Within HISS, tetragonal Y8CuAu5Zn2 (I4/mmm, no. 139) (remark: doubtful: it includes the strain energy of another functional's geometry) is found to have a formation energy referenced to the P4/mmm phases of Y4Au3Zn and Y4Cu3Zn of -6.272 meV/atom.